DFT results

## Y2Fe5Co12 (R-3m)
r²SCAN results
magnetisation: 1.56 T
spin polarisation at Fermi level: -63 %

## monoclinic Rb₂Cu₃FeF₁₂ (rubidium copper iron fluoride) (C2/m, No. 12)
r2SCAN+U results
magnetisation: 0.13 T
spin polarisation at Fermi level: 100 %